Task: estimate the SevenNet-0 (machine-learned potential) result for Cd3HgZnS5 (R3m) (remark: without LO-TO splitting).
Answer: highest zone-center phonon 297 cm-1

Task: estimate the PET-OMat-S (machine-learned potential) result for PdPt2SbTe (P21/m) (remark: without LO-TO splitting).
Answer: highest zone-center phonon 183 cm-1

Task: estimate the PET-OMat-S (machine-learned potential) result for monoclinic Hf₄FeCuP₂ (Pm) (remark: without LO-TO splitting).
Answer: highest zone-center phonon 345 cm-1

Task: estimate the PET-OMat-S (machine-learned potential) result for orthorhombic ordered LaP₀.₈Sb₀.₂ (Immm) (remark: without LO-TO splitting).
Answer: highest zone-center phonon 253 cm-1